DFT results

formula, space group, theory, cell volume per atom [Å3/atom]
Ga2Al2Se4TeS, "P1, triclinic", GGA-PBEsol, 27.6